r2SCAN run on Cl at the Σ9 (114)[1-10] symmetric tilt grain boundary in bcc Mo, substituting on the most compressed Mo site, one solute atom per 0.84 nm² (remark: this method missed its lab check; the solute relaxes over 1 Å off that site) finished: segregation energy from a substitutional site in bulk Mo (negative if bound) = -1.78 eV